Calculations on Fe_Ir in ZnIrF6 [R-3] (1 in 4) with r²SCAN+rVV10 yield a calculated largest eigenvalue gap in the neighborhood of the Fermi level of 1.613 eV and a calculated HOMO-LUMO energy gap ΔEHL of 0.000 eV.
Calculations on CdNiF4(1 0 0) surface [Cmmm] (10.4 Å film) with N12-SX yield a net magnetic moment μ of 0.33 μB/atom.
Calculations on an ultrathin sheet of Mo5S7SeTe2 [Cm] (2 layers) with HISS yield a calculated bandgap energy of 1.60 eV.
Calculations on the (100) surface of GdCo2B2 [I4/mmm] (8.8 Å film) with r2SCAN (remark: doubtful) yield a WF of 4.30 eV.
With SOGGA, we obtain for neutral Cu_Mg in MgZrRhCu [F-43m] (32-atom cell, from the pure elements) (remark: doubtful: it includes the strain energy of another functional's geometry) an E_form of 0.89 eV.
With AM05, we obtain for a (111) film of YSn3 (about 11 Å thick, with Pd for the outermost Sn) (remark: doubtful) an electronic density of states near the Fermi level (within about 0.2 eV) of 0.295 states/eV per atom.
Calculations on BaPdIn [C2/m] with r²SCAN+SOC yield an electronic density of states near the Fermi level (within about 0.2 eV) of 0.625 states/eV per atom.
With r²SCAN+D3(BJ), we obtain for an ultrathin sheet of TiS5 [Cmcm] (3 layers) (remark: doubtful) a WF of 5.24 eV.